DFT results

| compound | space group | method | result |
|---|---|---|---|
| Hf2Mn3Ge | R-3m | DFT (r2SCAN) | bare Drude plasma energy 3.13 eV; lowest plasmon frequency 18.34 eV; plasmonic FOM (−Re ε/Im ε) at 633 nm 0.05; solar absorptivity of the opaque material 44 %; VLT (10 nm film) 25 %; average interband ε₂ between 800 and 2500 nm 38 |
| orthorhombic CaBi2NbO8 | Cmmm | DFT (r2SCAN) | bare Drude plasma energy 2.51 eV; minimum unscreened plasma energy over polarizations 1.17 eV; lowest plasmon frequency 1.35 eV; interband threshold energy Eib 0.67 eV; above-plasmon transparency window width 0.72 eV; solar absorptivity of the opaque material 77 % |
| monoclinic NbTe3 | P21/m | r2SCAN+rVV10 | bare Drude plasma energy 3.92 eV; minimum unscreened plasma energy over polarizations 1.06 eV; lowest plasmon frequency 18.04 eV; solar absorptivity of the opaque material 54 %; VLT (10 nm film) 33 %; spectral extent of optical hyperbolicity 0.26 eV |
| tetragonal Ta2Si | I4/mcm | DFT (r2SCAN) | bare Drude plasma energy 3.65 eV; minimum unscreened plasma energy over polarizations 3.34 eV; lowest plasmon frequency 21.60 eV; solar absorptivity of the opaque material 45 %; VLT (10 nm film) 20 %; spectral extent of optical hyperbolicity 0.00 eV |
| tetragonal PtAuZn2 | P4/mmm | DFT (r2SCAN) | bare Drude plasma energy 7.56 eV; minimum unscreened plasma energy over polarizations 6.77 eV; lowest plasmon frequency 14.90 eV; plasmonic FOM (−Re ε/Im ε) at 633 nm 1.6; solar absorptivity of the opaque material 27 %; VLT (10 nm film) 45 % |
| orthorhombic Mg8RuAg2 | Immm | DFT (r2SCAN) | bare Drude plasma energy 4.45 eV; minimum unscreened plasma energy over polarizations 3.04 eV; lowest plasmon frequency 11.28 eV; plasmonic FOM (−Re ε/Im ε) at 633 nm 0.24; solar absorptivity of the opaque material 33 %; VLT (10 nm film) 19 % |
| monoclinic Ca6Cu2Sn7 | C2/m | DFT (r2SCAN) | bare Drude plasma energy 3.55 eV; minimum unscreened plasma energy over polarizations 0.91 eV; lowest plasmon frequency 12.53 eV; solar absorptivity of the opaque material 49 %; VLT (10 nm film) 26 %; spectral extent of optical hyperbolicity 0.43 eV |
| Ba2AgO2Cl2 | I4/mmm | DFT (r2SCAN) | bare Drude plasma energy 2.63 eV; minimum unscreened plasma energy over polarizations 0.05 eV; lowest plasmon frequency 1.49 eV; interband threshold energy Eib 1.95 eV; above-plasmon transparency window width 0.46 eV; solar absorptivity of the opaque material 74 % |
| tetragonal Sr2Ag3InSb4 | P-4m2 | r2SCAN+rVV10 | bare Drude plasma energy 4.62 eV; minimum unscreened plasma energy over polarizations 0.49 eV; lowest plasmon frequency 11.78 eV; solar absorptivity of the opaque material 48 %; VLT (10 nm film) 27 %; spectral extent of optical hyperbolicity 0.97 eV |
| SrSc2Pt9 | R-3m | DFT (r2SCAN) | bare Drude plasma energy 3.63 eV; minimum unscreened plasma energy over polarizations 2.62 eV; plasmonic FOM (−Re ε/Im ε) at 633 nm 0.40; solar absorptivity of the opaque material 35 %; VLT (10 nm film) 19 %; spectral extent of optical hyperbolicity 0.00 eV |
| orthorhombic Ba2Zn3Al | Fmmm | DFT (r2SCAN) | bare Drude plasma energy 3.53 eV; minimum unscreened plasma energy over polarizations 2.42 eV; lowest plasmon frequency 9.35 eV; plasmonic FOM (−Re ε/Im ε) at 633 nm 1.1; solar absorptivity of the opaque material 38 %; VLT (10 nm film) 52 % |
| hexagonal Zr3Cu4Ge2 | P-62m | DFT (r2SCAN) | bare Drude plasma energy 2.08 eV; minimum unscreened plasma energy over polarizations 2.01 eV; lowest plasmon frequency 16.61 eV; solar absorptivity of the opaque material 48 %; VLT (10 nm film) 20 %; spectral extent of optical hyperbolicity 0.00 eV |